Computed values

InGaZnO4 (R3m) containing 1.4×10²¹ cm⁻³ of P_In defects (11.1% of In sites), crystal with Ga and Zn in separate layers, periodic array of neutral dopants, at the undoped r2SCAN lattice, second-lowest competing form, site symmetry m by r²SCAN (remark: not checked against measurements) → energy relative to the preferred form with site symmetry m 0.22 eV, mean nearest-neighbor distance of P 2.168 Å, shortest nearest-neighbor distance of P 1.704 Å, longest nearest-neighbor distance of P 2.635 Å, displacement of P from the lattice site 0.32 Å
Pb-doped β-Ga2O3 (C2/m, 1.67% of Ga sites substituted, 6.3×10²⁰ cm⁻³), periodic array of neutral dopants, site beside 6 O, at the undoped r2SCAN lattice, a competing form, moved to the site beside 4 O, site symmetry m by r²SCAN (remark: not checked against measurements) → energy relative to the preferred form with site symmetry m 0.19 eV, mean nearest-neighbor distance of Pb 2.131 Å, shortest nearest-neighbor distance of Pb 2.119 Å, longest nearest-neighbor distance of Pb 2.152 Å, displacement of Pb from the lattice site 0.03 Å, magnetic moment per dopant 1 μB